Crystal & Symmetry & experiment & Functional & Remark & net magnetization [μB per atom] \\
\hline
Ga8O5(BO4)(BO3)3 & Cm & - & r²SCANh & - & 0.0 \\
Cu2ZnGeSe2S2 & C2 & - & hybrid DFT (HSE06) & - & 0.0 \\
Zr6Ru7Ga16 & Fm-3m & - & DFT (r2SCAN) & - & 0.0 \\
NaSr3 & Pm-3m & - & DFT (r2SCAN) & the magnetic order is undecided & 0.1 \\
Pd7SbAs2 & I4/mmm & - & DFT (r2SCAN) & - & 0.0 \\
Tm2CdGe2 & P4/mbm & - & DFT (r2SCAN) & 4f moments left out & 0.0 \\
CaLaZn10 & P6/mmm & - & DFT (r2SCAN) & - & 0.0 \\
Hf2In4C5 & R-3m & - & DFT (r2SCAN) & - & 0.0 \\
ordered BeSe0.75S0.25 & P-4m2 & - & r²SCAN+rVV10 & - & 0.0 \\
Sr4Ti3O10 & I4/mmm & - & hybrid DFT (HSE06) & - & 0.0 \\
NaMgPS4 & I-4 & - & HSEsol & - & 0.0 \\
Pd5AuSn3 & P63/mcm & - & DFT (r2SCAN) & - & 0.0 \\
AgGaTe2 & Ibam & - & r²SCAN+rVV10 & - & 0.0 \\
BaMgBi2 & I4/mmm & - & r²SCAN+rVV10 & - & 0.0 \\
BaCu3O4 & Pm-3n & - & r²SCAN+U & - & 0.0 \\
Fe3O4 & Cmcm & Fe3O4 (magnetite): saturation moment per atom 0.586 μB (saturation moment per formula unit, 0 K) & r²SCAN+U & - & 0.0 \\
SrRh3Si2 & Imma & - & DFT (r2SCAN) & - & 0.0 \\
double perovskite La2MgIrO6 & - & - & DFT (r2SCAN) & - & 0.0 \\
AgZnGaPo3 & Cm & - & r²SCAN+rVV10 & - & 0.0 \\
CoSb2O6 & P-31m & - & DFT (r2SCAN) & - & 0.0 \\
Ac2AuO2 & I4/mmm & - & DFT (r2SCAN) & - & 0.0 \\
NbSi & Cmcm & - & DFT (r2SCAN) & - & 0.0 \\
Cs12K3Au4 & Im-3m & - & revTPSS & - & 0.0 \\
Hg2ZnTe3 & Imm2 & - & hybrid DFT (HSE06) & - & 0.0 \\